Simulation summary

At the r²SCAN-D4//ωB97X-D3(BJ) level, gas-phase dissociative attachment (e + Nb(NH2)5 → NH2⁻ + Nb(NH2)4) (remark: not checked against measurements) shows a thermochemical threshold Eth(0 K) of 2.25 eV.
According to r²SCAN-D4//ωB97X-D3(BJ), the reaction In(NH2)(g) + e⁻ → In⁺(g) + NH2⁻(g) + e⁻ (remark: not checked against measurements) has a thermochemical threshold Eth(0 K) of 8.31 eV.
At the CCSD(T)//ωB97X-D3(BJ) level, dissociative ionization of gas-phase MoF5Cl by electron impact to give MoF5⁺ + Cl + 2e⁻ (remark: not checked against measurements; some of this molecule's thresholds have a large triples correction) shows a thermochemical threshold Eth(0 K) of 12.13 eV.
According to B2GP-PLYP-D3(BJ)//ωB97X-D3(BJ), the gas-phase dissociative electron attachment e⁻ + SiBr(NMe2)3 → SiBr(NMe2)2 + NMe2⁻ (remark: not checked against measurements) has a thermochemical threshold Eth(0 K) of 3.68 eV.
According to ωB97M-V//ωB97X-D3(BJ), the gas-phase dissociative ionization e⁻ + SnH3(SiMe3) → SnH3 + SiMe3⁺ + 2 e⁻ (remark: not checked against measurements) has a thermochemical threshold Eth(0 K) of 9.03 eV.
According to B2GP-PLYP-D3(BJ)//ωB97X-D3(BJ), the gas-phase dissociative ionization e⁻ + CuCp(C2Me2) → CuCp⁺ + MeC≡CMe + 2 e⁻ (C2Me2: 2-butyne) (remark: not checked against measurements) has a thermochemical threshold Eth(0 K) of 9.42 eV.
At the PBE0-D3(BJ)//ωB97X-D3(BJ) level, electron-attachment-induced PF3 loss from gas-phase Pd(PF3)3 giving Pd(PF3)2⁻ (remark: not checked against measurements) shows a thermochemical threshold Eth(0 K) of 0.23 eV.
According to ωB97M-V//ωB97X-D3(BJ), the gas-phase dissociative ionization e⁻ + AlMe(tBu) → Al(tBu) + CH3⁺ + 2 e⁻ (remark: not checked against measurements) has a thermochemical threshold Eth(0 K) of 11.55 eV.
According to PBE0-D3(BJ)//ωB97X-D3(BJ), the gas-phase dissociative electron attachment e⁻ + POI → PO⁻ + I (remark: not checked against measurements) has a thermochemical threshold Eth(0 K) of 1.19 eV.
At the r²SCAN-D4//ωB97X-D3(BJ) level, the gas-phase dissociative ionization e⁻ + AlH(iPr) → Al(iPr)⁺ + H + 2 e⁻ (remark: not checked against measurements) shows a thermochemical threshold Eth(0 K) of 9.24 eV.
At the PBE0-D3(BJ)//ωB97X-D3(BJ) level, the gas-phase dissociative ionization e⁻ + SiH2MeCl → SiH2Me + Cl⁺ + 2 e⁻ (remark: not checked against measurements) shows a thermochemical threshold Eth(0 K) of 17.67 eV.
According to r²SCAN-D4//ωB97X-D3(BJ), the gas-phase dissociative electron attachment e⁻ + AlH(NMe2)2 → Al(NMe2)2⁻ + H (remark: not checked against measurements) has a thermochemical threshold Eth(0 K) of 2.47 eV.
At the ωB97M-V//ωB97X-D3(BJ) level, the gas-phase dissociative ionization e⁻ + HfCl(NMe2)3 → Hf(NMe2)3 + Cl⁺ + 2 e⁻ (remark: not checked against measurements) shows a thermochemical threshold Eth(0 K) of 18.72 eV.
According to ωB97M-V//ωB97X-D3(BJ), the gas-phase dissociative electron attachment e⁻ + GaBr3(NCMe) → GaBr3⁻ + MeCN (NCMe: acetonitrile) (remark: not checked against measurements) has a thermochemical threshold Eth(0 K) of -1.21 eV.
At the ωB97M-V//ωB97X-D3(BJ) level, the gas-phase dissociative ionization e⁻ + BMe3(NH3) → BMe2(NH3)⁺ + CH3 + 2 e⁻ (remark: not checked against measurements) shows a thermochemical threshold Eth(0 K) of 8.65 eV.
At the r²SCAN-D4//ωB97X-D3(BJ) level, the gas-phase dissociative ionization e⁻ + GeMe2(NH2) → GeMe(NH2)⁺ + CH3 + 2 e⁻ (remark: not checked against measurements) shows a thermochemical threshold Eth(0 K) of 9.50 eV.
At the PBE0-D3(BJ)//ωB97X-D3(BJ) level, the gas-phase dissociative ionization e⁻ + Ir(acac)(chd) → Ir(acac)⁺ + chd + 2 e⁻ (acac: acetylacetonato, chd: 1,3-cyclohexadiene) (remark: not checked against measurements) shows a thermochemical threshold Eth(0 K) of 11.14 eV.
According to B2GP-PLYP-D3(BJ)//ωB97X-D3(BJ), the gas-phase ion-pair formation e⁻ + SbMe2(iPr) → SbMe2⁻ + iPr⁺ + e⁻ (remark: not checked against measurements) has a thermochemical threshold Eth(0 K) of 8.75 eV.
At the r²SCAN-D4//ωB97X-D3(BJ) level, the gas-phase dissociative ionization e⁻ + TeO2Br → TeOBr + O⁺ + 2 e⁻ (remark: not checked against measurements) shows a thermochemical threshold Eth(0 K) of 16.35 eV.
At the ωB97M-V//ωB97X-D3(BJ) level, the gas-phase dissociative electron attachment e⁻ + Ti(NMe2)(OH)3 → Ti(OH)3⁻ + NMe2 (remark: not checked against measurements) shows a thermochemical threshold Eth(0 K) of 2.67 eV.
According to ωB97M-V//ωB97X-D3(BJ), the gas-phase dissociative ionization e⁻ + Nb(OEt)2 → Nb(OEt) + OEt⁺ (rearranged) + 2 e⁻ (remark: not checked against measurements) has a thermochemical threshold Eth(0 K) of 11.36 eV.
According to B2GP-PLYP-D3(BJ)//ωB97X-D3(BJ), the gas-phase dissociative ionization e⁻ + SiH2(OMe) → SiH2 + OCH3⁺ (rearranged) + 2 e⁻ (remark: not checked against measurements) has a thermochemical threshold Eth(0 K) of 10.98 eV.
At the r²SCAN-D4//ωB97X-D3(BJ) level, the dissociative attachment process e + CuClBr → Br + CuCl⁻ in the gas phase (remark: not checked against measurements; the double hybrid and the other functionals disagree) shows a thermochemical threshold Eth(0 K) of 1.22 eV.
At the B2GP-PLYP-D3(BJ)//ωB97X-D3(BJ) level, the gas-phase dissociative electron attachment e⁻ + TaCl5(SMe2) → TaCl4(SMe2) + Cl⁻ (remark: not checked against measurements) shows a thermochemical threshold Eth(0 K) of 0.23 eV.